compound	space group	system	method	remark	result
RhPt2Cu2Ni3	C2/m	-	AM05	doubtful: it includes the strain energy of another functional's geometry	mixing energy relative to RhPt2Cu5 and RhPt2Ni5 in the I4/mmm structure -9.183 meV atom⁻¹
B4Ir4La	P4_2/n	-	r2SCAN+SOC	-	electronic density of states near the Fermi level (within about 0.4 eV) 0.303 states/eV per atom
In5S8	I-4m2	substitutional Ge impurity at the In site (4-fold site), 1 of 10 replaced	HISS	-	electronic density of states near the Fermi level (within about 0.4 eV) 0.516 states/eV per atom
CaMg5Sc4	P4/mmm	-	hybrid DFT (HSE06)	-	electronic density of states near the Fermi level (within about 0.4 eV) 0.743 states/eV per atom